Simulation summary

According to DFT (PBEsol), the (010) surface of Ag2CuSn [P21/m] (6.9 Å film) has a surface energy γ of 0.86 J m⁻².

At the DFT (r2SCAN) level, a neutral P interstitial in NaSnP [P63mc] (24-atom cell) shows a total magnetic moment per cell of 1 Bohr magnetons and a maximum local spin moment of 0.193 Bohr magnetons.

According to PBEsol+D3, GaAlPSb [R3m] has a calculated width of the largest electronic gap close to E_F of 0.272 eV and a calculated E_LUMO − E_HOMO of 0.272 eV.

According to DFT (r2SCAN), K6CSe [C2/m] has an electronic DOS in a window of about ±0.4 eV centered on the Fermi energy of 0.620 states/eV per atom.